Calculated properties

With hybrid DFT (HSE06), we obtain for AlGaIn2As3P (#8) a shortest distance from In to its first shell of neighbours of 2.551 Å and a longest distance from In to its first shell of neighbours of 2.657 Å.
Calculations on Ni3Mo (#194) with MACE-MPA-0 (machine-learned potential) yield a formation energy of -0.05 eV per atom.
With hybrid DFT (HSE06), we obtain for AuLaCa2Ba (#123) (remark: doubtful: it includes the strain energy of another functional's geometry) a formation energy of -0.28 eV per atom.
Calculations on L21 AlCo2Ta (-2.25% (001) biaxial strain, out-of-plane dimension fixed) with TASK yield a net magnetic moment of 0.50 μB per atom. Experiment gives unstrained AlCo2Ta (L2_1, Fm-3m) a saturation moment per atom of 0.375 μB.
With r2SCAN-L, we obtain for Ba2ScFeO6 (Fm-3m) (remark: not the ground state) a net magnetic moment of 0.30 μB per atom.
With DFT (LDA), we obtain for Ti2MoSb (P4/mmm) a volume of 16.4 Å³ per atom.
With PET-OMAD-S (machine-learned potential), we obtain for ScYN2 (Pmmn) a formation energy of -1.94 eV per atom.
Calculations on Li3Ni (#123) with WC+SOC yield a density of states within about 0.2 eV of the Fermi level of 0.620 states/eV per atom and a mean Fermi velocity of 4.597 10⁵ m/s.